Formula	Symmetry	Functional	Remark	Mean electron effective mass [electron masses]
Cu2NaPSSe3	Cm	DFT-r2SCAN	-	0.22
BaNa2SiTe4	I-42m	BLYP	-	0.41
BiSc3Se4Te2	Cm	optB88-vdW	-	0.65
ordered BaSe0.8Te0.2	I4/m	DFT-HSE06	doubtful	0.40
Pb3SSnTe3	R3m	DFT-PBEsol	doubtful: the gap is so narrow that the bands may be inverted	0.12
Ag2Br6PTl	R-3	optPBE-vdW	-	0.69
BaOCl	C2/m	PBEsol+D3	doubtful	1.23
LaLuS3	Cmcm	mTASK	-	0.53